DFT results

r2SCAN+D3(BJ)-ATM gives a Bi-for-Te substitution (Bi$_{\mathrm{Te}}$) in trigonal InSiTe$_{3}$ (space group P-31m) (1/18 substitution) a computed maximum gap around the Fermi energy of 0.234 eV and a computed highest occupied to lowest unoccupied eigenvalue gap of 0.000 eV.